Calculated properties

- bare Cu(111), surface Cu atom (bonded to 9 Cu, and to Ru of the adsorbate; level with the adsorbate-free surface's top heavy atom) beside intact adsorbed RuCpEt(CO)2, coverage 1.14 per nm²: RPBE ΔSCF on r2SCAN+rVV10 geometries (remark: its lab check passed, but had no case like this) Cu 2p3/2 binding energy (referenced to the Fermi level, calibrated to one measured line) 932.64 eV, E_B(Cu 2p3/2) − E_B(substrate Cu 2p3/2) -0.17 eV